Simulation summary

CuZn2GaS4 (space group I-42m), (001) surface, ending in half a plane of Zn over 2 S by DFT (r2SCAN) → tensile surface stress averaged over directions -0.2 N/m
antiperovskite CInTi<sub>3</sub> (111) surface, half a layer of C termination above Ti<sub>3</sub>In by DFT (r2SCAN) → tensile surface stress averaged over directions 1.2 N/m
orthorhombic Mg<sub>4</sub>SSe<sub>3</sub> (110) surface (space group No. 31), MgS termination above MgSe by r2SCAN+rVV10 → tensile surface stress averaged over directions 0.0 N/m
rhombohedral Bi<sub>3</sub>CaO<sub>6</sub> (10-10) surface (space group No. 148), Bi termination above BiO, O, half a layer of O, half a layer of O and O by DFT (r2SCAN) → tensile surface stress averaged over directions -0.1 N/m